- IrSi (Pnma), interstitial F, F takes a site of Si and pushes that atom out, under 1 bar each of HF and H2, if no compound forms: DFT-r2SCAN (remark: not checked against measurements) log10 of the solubility in F atoms per host atom (100 °C) -48.4, log10 of the solubility in F atoms per host atom (400 °C) -28.9, log10 of the solubility in F atoms per host atom (800 °C) -19.8
- Ti₂CN (I4₁/amd), fluorine interstitial defect (Fᵢ), host N forced off its site and replaced there by F, exposed to 1 bar F₂ gas, compound formation suppressed: RPBE on rescaled r²SCAN geometries (remark: not checked against measurements; the lowest interstitial has a host atom off its site, which may take a high barrier to reach; in the undisturbed crystal it would dissolve less, bind to vacancies much more strongly and perhaps move faster) log10 of the solubility in F atoms per host atom (100 °C) -19.3, log10 of the solubility in F atoms per host atom (400 °C) -12.5, log10 of the solubility in F atoms per host atom (800 °C) -9.2